First-principles data

## pristine W(110), surface W atom (bonded to 10 W, and to O of the adsorbate; 0.2 Å above the adsorbate-free surface's top heavy atom) beside intact adsorbed benzaldehyde, coverage = 0.88/nm2
r2SCAN+rVV10 results
shortest bond length W-W: 2.71 Å
longest bond length W-W: 3.26 Å
bond length W-O (to the adsorbate): 1.97 Å